DFT results

| compound | space group | case | theory | remark | highest zone-center phonon frequency [cm⁻¹] | expt. |
|---|---|---|---|---|---|---|
| beta-platinum dioxide | - | -1.5% uniaxial strain along [001] | DFT-PBEsol | without LO-TO splitting | 706 | unstrained PtO2 (α, P-3m1): highest zone-centre phonon 560 cm⁻¹ (Eg, highest of Raman-active modes only, Raman scattering) |
| Na3MnH6 | R-3 | -1.2% biaxial strain in the (11-20) plane | HSEsol | without LO-TO splitting | 1812 | - |
| orthorhombic ZnNi2In | Pmm2 | on the lattice of ZnPt2In | hybrid DFT (HSE06) | without LO-TO splitting | 160 | - |
| triclinic RuSn4P4 | P1 | - | MACE-MPA-0 (machine-learned potential) | without LO-TO splitting | 336 | - |
| ZrS | P-62m | - | BLYP | without LO-TO splitting | 353 | - |
| orthorhombic Rb2Li4PSb | Pmm2 | - | hybrid DFT (HSE06) | without LO-TO splitting | 457 | - |
| trigonal SrMg2Bi2 | P-3m1 | - | PET-MAD-S 1.6 (machine-learned potential) | without LO-TO splitting | 231 | - |
| Ba2Ag2SnAs | P-6m2 | - | DFT-PBEsol | without LO-TO splitting | 173 | - |